Computed values

## CdZn2STe2 in C222, neutral Cu interstitial, 24-atom cell
r2SCAN results
max. displacement of host atoms: 1.113 Å

## Sn4GeS4Se6 in Cm, two-dimensional (2D) nanosheet, 1 layer thick
r2SCAN+D3(BJ)-ATM results
E_f: -0.4 eV atom⁻¹